Crystal; System; Theory; Remark; Saddle-point energy relative to the isolated reactants [eV]; ΔE‡ (from the adsorbed state) [eV]
a-SiO2 (4.1 OH/nm²); "reaction O-[C3H9Si]* + HfI4 → O-HfI3* + [C3H9Si]I at a full inhibitor layer of (dimethylamino)trimethylsilane (bound by SiMe3(NMe2) + H* → SiC3H9* + C2H7N; 2.8 per nm²), less one molecule per cell,, 1.45 nm² supercell"; rev-vdW-DF2//r2SCAN+rVV10; "not checked against measurements; an unconfirmed saddle; one patch of a glass that a learned potential made; the slab has a lower form"; 1.72; 2.20